DFT results

YScO3 [R32] by HSEsol → calculated E_gap 6.07 eV [lab value: YScO3 (amorphous): band gap = 6.0 eV (film)]
Pb₂BiTaO₆ [#148], uniaxial strain ε = -1% along [112̄0] by HSE06@PBE → calculated lowest direct band-gap energy E_dir 3.006 eV
Al₃InP₄ [#215], uniaxial strain ε = +1% along [001] by GFN1-xTB (tight binding) → lowest q = 0 optical phonon frequency ν_opt (minus sign if imaginary) 78.80 cm⁻¹
TiHfCN [#123], (100) plane strained biaxially by -1.6% by LAK → N(E) within ~0.2 eV of EF 0.276 states/eV per atom, average Fermi velocity 7.092 10⁵ m/s
LiAg₃H₄F₈ [#166], at a pressure of 1.5 GPa by PBEsol → a 6.973 Å, c-axis lattice parameter 13.63 Å, density ρ 4.225 g/cm3, mean distance to the closest neighbouring atom 1.420 Å, shortest bond length from H to its first coordination sphere 1.125 Å, maximum first-shell H–neighbour separation r_max 1.147 Å
TaNbAl₆ [#12] by r2SCAN+SOC → N(E) within ~0.2 eV of EF 0.121 states/eV per atom
SnSiO₄ [#14] by r2SCAN → a 4.780 Å, lattice parameter b 4.736 Å, c-axis lattice parameter 4.831 Å, density ρ 6.436 g/cm3, mean distance to the closest neighbouring atom 1.812 Å, lattice angle β of the conventional cell 96.00 deg
LaB6 [Pm-3m], -0.75% uniaxial strain along [001] by optB88-vdW → N(E) within ~0.2 eV of EF 0.121 states/eV per atom, strain energy Es 0.832 meV atom⁻¹, σ_uniaxial (tensile > 0) -3.495 GPa
CuZnSSe [#156], (101̄0) plane strained biaxially by +1% by WC → N(E) within ~0.2 eV of EF 0.487 states/eV per atom, average Fermi velocity 3.836 10⁵ m/s
ZrMoCS [#187] by PBE → N(E) within ~0.2 eV of EF 0.504 states/eV per atom
PbSnO₂, two-dimensional structure, uniaxial strain of +2% in the sheet plane, transverse to the shortest primitive vector by PBE → CBM depth below vacuum 2.23 eV
Fe₄SnGe₇ [#38], (100) plane strained biaxially by +2% by SevenNet-l3i5 (machine-learned potential) → strain energy Es 6.481 meV atom⁻¹, average in-plane stress (σxx + σyy)/2 (tensile > 0) 3.270 GPa
Pb₂ZrTiO₆ [#160] by PBEsol → a 5.707 Å, c-axis lattice parameter 14.17 Å, density ρ 8.097 g/cm3, mean distance to the closest neighbouring atom 2.057 Å, shortest bond length from O to its first coordination sphere 1.892 Å, maximum first-shell O–neighbour separation r_max 2.061 Å
Li₂Fe₃TaO₈ [#12] by PBE+U → volume per atom 11.2 Å3/atom
LaPbAlTiO₆ [#131], (001) plane strained biaxially by -2% by r2SCAN → volume per atom 11.3 Å3/atom
YSc₃InN₅ [#8], (010) plane strained biaxially by -1.5% by PBEsol → volume per atom 11.8 Å3/atom